DFT results

At the rev-vdW-DF2 level, the reaction HfH(cyclo[CCHCHCHCH])Cp(NH)* → HfH(cyclo[CCHCHCHCH])(Cp)* + NH* on Hf/N-terminated HfN(100) (remark: this method puts whole depositions too far uphill) shows a reaction energy with each species adsorbed separately of 1.56 eV.

According to rev-vdW-DF2, the reaction Zr(Cp)* → Zr(cyclo[CCHCHCHCH])* + H* on Al-terminated D023-ZrAl3(110) (remark: this method puts whole depositions too far uphill) has a reaction energy with each species adsorbed separately of 0.56 eV.

At the r²SCAN+rVV10 level, the reaction Ga-O + CH3OH → Ga-OCH3 + H-O of one molecule with one Ga-O bond in a-InGaZnO₄ (at one 1.91 Å bond picked for a low transition state, with the attacked Ga bonded to 5 O, and the leaving O to 2 Ga and 1 In at angles of 104° and 105° to the bond) (remark: this method missed its lab check on reaction energies; a learned potential made the glass; other bonds change too; the search is unsure in glasses with a metal) shows an E(product) − E(empty glass) − E(free molecule) of 0.46 eV.

According to RPBE//rev-vdW-DF2, the reaction Rh(MeCp)* + H* → Rh* + MeCpH* on Rh(100) (MeCpH: 1-methylcyclopentadiene) (remark: this method puts whole depositions too far uphill; a ligand is bound by another atom than usual; an adsorbate's ring lies on the surface, and has nearly left its metal) has a reaction energy with each species adsorbed separately of 0.36 eV.

At the optB88-vdW//rev-vdW-DF2 level, Me-amd release from adsorbed SiH₂N(C(CH₃)(NCH₃))(CH₃) to give adsorbed Me-amd and adsorbed SiH₂ on Ni/Si-terminated NiSi(010) (axes b < a < c) (Me-amd: N,N'-dimethylacetamidinate) (remark: not checked against measurements) shows a reaction energy with each species adsorbed separately of -0.68 eV.

According to r²SCAN on r²SCAN+rVV10 geometries, the reaction Te-O + HF → Te-F + H-O of one molecule with one Te-O bond in a-TeO₂ (mean over 3 typical bonds) (remark: the same calculation in r2SCAN+rVV10 missed its lab check on reaction energies; a learned potential made the glass; many such bonds gave no path; at some sites the attacked bond doesn't fully break) has an E(product) − E(empty glass) − E(free molecule) of 0.19 eV.

At the r²SCAN+rVV10//rev-vdW-DF2 level, the reaction Al(iPr-amd)(C2H5)2* → Al(C2H5)2* + iPr-amd* on Al-terminated Ni2Al3(10-11) (iPr-amd: N,N'-diisopropylacetamidinate) (remark: this method puts whole depositions too far uphill) shows a reaction energy with each species adsorbed separately of -0.49 eV.

According to r²SCAN+rVV10//rev-vdW-DF2, the dissociation of adsorbed CH₂C(C)CH₂ into adsorbed CH₂CC and CH₂ on the Al-terminated NiAl(100) surface (remark: not checked against measurements) has a reaction energy with each species adsorbed separately of 0.14 eV.

According to optB88-vdW//rev-vdW-DF2, the reaction SiCl2OCH3* → CH3O* + SiCl2* on Si-terminated ZrSi2(021) (axes c < a < b) (remark: not checked against measurements) has a reaction energy with each species adsorbed separately of -0.10 eV.

According to PBE0-D3(BJ) on r²SCAN+rVV10 geometries, the reaction Si-O + HCl → Si-Cl + H-O of one molecule with one Si-O bond in a-SiOₓ (x = 1.75, Si₄₀O₇₀ model) (at one 1.65 Å bond picked for a low transition state, with the attacked Si bonded to 3 O and 1 Si, and the leaving O to 2 Si at an angle of 135° to the bond) (remark: the same calculation in r2SCAN+rVV10 missed its lab check on reaction energies; the glass is a bond-switching model) has an E(product) − E(empty glass) − E(free molecule) of -0.25 eV.

According to rev-vdW-DF2//r²SCAN+rVV10, the etch step NF3(g) → 3 F (each on 1 Mo) + N (on 5 Mo) (NF3 breaking its N-F bond) on Mo₂N(001) (β phase, bare surface) (1.44 nm² cell) (remark: not checked against measurements; its electronic state is in doubt; r2SCAN+rVV10's magnetism here may be an artefact; the surface is metastable, as it has a lower form) has an E(product) − E(separated reactants) of -10.88 eV.

At the HSE06-D3(BJ)//r²SCAN+rVV10 level, the reaction AsH2C(CH3)3(g) → AsHC(CH3)3* + H* (dissociative adsorption) at two top atoms that face each other across a trough (bare Si and bare Si) on otherwise H-covered Si(110) (1.25 nm² cell) (remark: not checked against measurements) shows an energy of the product relative to the separated reactants of -2.85 eV.

At the HSE06-D3(BJ)//r²SCAN+rVV10 level, the etch step (*Ge)(*GeH)GeI2 + I(g) → (*Ge)GeI3 + *GeH• (I• breaking the Ge-Ge chain bond; once the site has reacted with 1 HI) on Ge(110) covered by 1 ML H (one per top Ge atom) (1.36 nm² cell) (remark: not checked against measurements; other bonds change too; without the halogen atom's spin-orbit coupling) shows an E(product) − E(separated reactants) of -1.48 eV.

At the rev-vdW-DF2 level, the reaction Ti(N(CH3)2)Cl* → TiCl* + N(CH3)2* on Si/Ti-terminated Ti5Si3(0001) (remark: this method puts whole depositions too far uphill; the program warned about an electronic state) shows a reaction energy with each species adsorbed separately of -0.05 eV.

According to optB88-vdW//rev-vdW-DF2, cyclo[CH(SiCl₂)CHCHCHCH]* ⟶ cyclo[CH(SiCl)CHCHCHCH]* + Cl* on Mo₅Si₃(110) with Si termination (remark: not checked against measurements) has a reaction energy with each species adsorbed separately of -0.33 eV.

According to r²SCAN+rVV10, the etch step (*N)SiF3 + HF(g) + HF(g) → *NH + HF(g) + SiF4(g) (HF breaking the last Si-N back bond, with a second HF as the proton's relay; once the site has reacted with 2 HF) on Si₃N₄ (amorphous, surface NH₂: 4.3 nm⁻², surface NH: 4.3 nm⁻²) (at the Si that starts bonded to F at 1.57, F at 1.58, F at 1.59 and N at 1.68 Å, whose 1.68 Å bond breaks, 1.16 nm² cell) (remark: not checked against measurements; its edge-sharing tetrahedra may be unusually reactive; one patch of a glass that a learned potential made; one site of one small amorphous model; the by-product is still bonded; the reference surface relaxed to a lower form; the surface is metastable, as it has a lower form) has an energy change on forming the adsorbed products from the separated reactants of -1.29 eV.

According to rev-vdW-DF2 on r²SCAN+rVV10 geometries, the reaction Si-N + H2 → Si-H + H-N of one molecule with one Si-N bond in a-Hf₂Si₂O₅N₂ (at one 1.71 Å bond picked for a low transition state, with the attacked Si bonded to 2 O and 2 N, and the leaving N to 1 Si and 3 Hf at angles of 84°, 123° and 134° to the bond) (remark: the same calculation in r2SCAN+rVV10 missed its lab check on reaction energies; a learned potential made the glass; other bonds change too; the search is unsure in glasses with a metal; the attacked bond doesn't fully break) has an E(product) − E(empty glass) − E(free molecule) of 1.11 eV.

At the optB88-vdW//rev-vdW-DF2 level, the surface reaction MoF₂_ads → MoF_ads + F_ads on tetragonal MoSi₂(110) terminated by both Mo and Si atoms (remark: this method puts whole depositions too far uphill) shows a reaction energy with each species adsorbed separately of 0.28 eV.

According to optB88-vdW//rev-vdW-DF2, the reaction AlH2(Me-amd)* → AlH2* + Me-amd* on Al/Ru-terminated RuAl(110) (Me-amd: N,N'-dimethylacetamidinate) (remark: this method puts whole depositions too far uphill) has a reaction energy with each species adsorbed separately of 0.85 eV.

At the r²SCAN+rVV10//rev-vdW-DF2 level, SiH₂I₂(ads) → SiHI₂(ads) + H(ads) on Si-terminated NiSi₂(111), PF₃-precovered at 1.7 nm⁻² (1.15 nm² cell) (remark: not checked against measurements; an adsorbed state may be short-lived) shows a reaction energy with each species adsorbed separately of -1.22 eV.

According to RPBE//rev-vdW-DF2, the reaction Cu(Cp)* → Cu(cyclo[CCHCHCHCH])* + H* on Al/Cu-terminated θ-CuAl2(101) (remark: this method puts whole depositions too far uphill) has a reaction energy with each species adsorbed separately of 0.41 eV.

At the r²SCAN+rVV10//rev-vdW-DF2 level, the reaction Ir(cod)(Cp)* → Ir(cod)* + (Cp)* on Ir(100) (cod: 1,5-cyclooctadiene) (remark: this method puts whole depositions too far uphill) shows a reaction energy with each species adsorbed separately of -4.20 eV.

According to optB88-vdW//rev-vdW-DF2, the surface reaction chd(ads) → cyclo[CH₂CHCHCHCHCH](ads) + H(ads) on Cu(111) (chd: 1,3-cyclohexadiene) (remark: not checked against measurements) has a reaction energy with each species adsorbed separately of 0.16 eV.

At the rev-vdW-DF2 on r²SCAN+rVV10 geometries level, the reaction Na-O + HF → Na-F + H-O of one molecule with one Na-O bond in a-Na₂Si₂O₅ (at one 2.23 Å bond picked as typical, with the attacked Na bonded to 5 O, and the leaving O to 1 Si and 3 Na at angles of 97°, 97° and 134° to the bond) (remark: the same calculation in r2SCAN+rVV10 missed its lab check on reaction energies; a learned potential made the glass; other bonds change too; the search is unsure in glasses with a metal; the molecule falls apart with no barrier; the attacked bond doesn't fully break) shows an E(product) − E(empty glass) − E(free molecule) of -0.78 eV.